{"formula": "amorphous InGaZnO4 generated with a cooling rate of 270 K/ps", "case": "O atom (bonded to 2 In, 1 Ga and 1 Zn; 3.69 Å from the defect) at an O vacancy holding one H (charge +1; as H on metal; the missing O was bonded to 1 Ga and 3 Zn; nearest metals Ga at 1.8 Å, Zn at 2.1 Å, Zn at 2.3 Å, Zn at 2.8 Å and Zn at 2.9 Å)", "xc": "LAK on r2SCAN geometries", "remark": "such values missed their lab check; a learned potential made the glass", "oxygen-17 quadrupolar coupling C_Q [MHz]": 3.07}